Calculated properties

1. GeO8Sc4 (C2/m), (100) face, 15.1 Å thin film: HSE06 computed band gap 4.66 eV
2. CoPt, thin (10-10)-oriented layer, approximately 9 Å thick: HSE06 computed band gap 0.00 eV
3. CsSnS3, (110) film, about 7 Å thick: HSE06 computed band gap 3.09 eV
4. AsS2Sc3 (P-3m1), (10-10) face, 9.6 Å thin film: v2-sregTM computed band gap 0.00 eV
5. O8SSeTe2 (Cm): DSH computed band gap 5.04 eV
6. Co2MgZr3 (P4/mmm), (110) face, 6.5 Å thin film: PBEsol computed band gap 0.00 eV
7. Ca2Mg2CuSe5 (Imm2): HSE06 computed band gap 0.00 eV
8. C2MoSi (R3m), (11-20) face, 9.3 Å thin film: r²SCAN computed band gap 0.00 eV
9. As3B5PSb (R3m), (11-20) face, 6.8 Å thin film: HSE06 computed band gap 1.14 eV
10. Li4N2Zn (R-3m), (11-20) face, 9.0 Å thin film: rSCAN computed band gap 1.58 eV
11. Co16FeRu3Zr4 (P-43m): PBEsol computed band gap 0.00 eV
12. CaPb (P4/mmm), (110) face, 5.0 Å thin film: LDA computed band gap 0.00 eV
13. IrRh2NiAl4 (R-3m): r2SCAN+rVV10 computed band gap 0.00 eV
14. AlMn2Si (P4/mmm): r²SCAN computed band gap 0.00 eV
15. Au2Sb (P63/mmc): HSE12s computed band gap 0.00 eV
16. Hf3Mo4Si4Zr (Pm): SCAN+rVV10 computed band gap 0.00 eV
17. Ba2CaSr3 (Amm2): HSE06 computed band gap 0.00 eV
18. AlBP2 (Pmn2_1), (100) face, 5.2 Å thin film: HISS computed band gap 1.61 eV
19. AlBiHf2Pt2 (I-42d): HSE06 computed band gap 1.16 eV
20. As2CoMg2O8 (P-1): HSE06 computed band gap 4.07 eV
21. Al4Cr (I4/m), (001) face, 10.3 Å thin film: PBEsol (remark: doubtful) computed band gap 0.00 eV
22. In2GaSb3 (C2/m), (001) surface, 16.8 Å film: HSE06 computed band gap 0.00 eV
23. Cl6NaRb2Rh (P-3m1): HSE06 computed band gap 3.61 eV
24. Ni2P2Yb (I4/mmm), (100) face, 11.5 Å thin film: HISS computed band gap 0.00 eV